We ran r2SCAN on an O atom (bonded to 2 In and 2 Zn; 3.83 Å from the defect) at an O vacancy holding one H (charge +1; as H on metal; the missing O was bonded to 1 In, 1 Ga and 2 Zn; nearest metals Zn at 1.6 Å, In at 2.2 Å, Zn at 2.6 Å, Ga at 3.1 Å and In at 3.4 Å) in InGaZnO4 quenched into the amorphous state at 270 K ps⁻¹ (remark: such values missed their lab check; a learned potential made the glass; includes a lasting rearrangement of the glass; the sign means little, as η is near 1) and found that its quadrupole coupling C_Q of ¹⁷O is -2.89 MHz and its field-gradient asymmetry η is 0.92.